Computed values

r2SCAN meta-GGA gives Cl on O's site in monoclinic ZrO2 (P21/c) (in its lowest form at each charge) (remark: the supercell may bias an open shell's anisotropy; not checked against measurements) a slope of the defect formation energy versus biaxial strain in the (001) plane (tensile positive) for charge state 0 of -232 meV/% and a formation energy change per unit tensile strain under [100] uniaxial stress, defect charge 0 of -13 meV/%. HSEsol gives Cd substituting for Al in alpha-aluminium oxide (R-3c) (in its lowest form at each charge) (remark: the supercell may bias an open shell's anisotropy; not checked against measurements) a slope of the defect formation energy versus biaxial strain in the (001) plane (tensile positive) for charge state 0 of -299 meV/%, a dE_f/dε for uniaxial stress ∥ [100] (ε > 0 in tension, q = 0, min. over orientations) of -124 meV/% and a strain derivative of the defect formation energy for uniaxial stress along [100] (tensile strain positive), charge state 0, maximum over defect orientations of -81 meV/%. HSE06 hybrid DFT predicts that Ga on Zn's site next to a vacancy of In in InGaZnO4 (P2/m) (with its cations ordered, in its lowest form at each charge) (remark: the supercell may bias an open shell's anisotropy; not checked against measurements) has a ∂E^f/∂ε_biax, (001) plane, tensile ε > 0, q = -1, EF = VBM of 45 meV/% and a formation energy change per unit tensile strain under [100] uniaxial stress, q = -1, EF at the valence band maximum of 39 meV/%. r2SCAN meta-GGA predicts that a vacancy–H defect pair (V_Ge–H_i) in alpha-quartz germanium oxide (in its lowest form at each charge) (remark: the supercell may bias an open shell's anisotropy; not checked against measurements) has a slope of the defect formation energy versus biaxial strain in the (001) plane (tensile positive) for charge state 0 of 75 meV/%, a dE_f/dε for uniaxial stress ∥ [100] (ε > 0 in tension, q = 0, min. over orientations) of -19 meV/% and a strain derivative of the defect formation energy for uniaxial stress along [100] (tensile strain positive), charge state 0, maximum over defect orientations of 105 meV/%.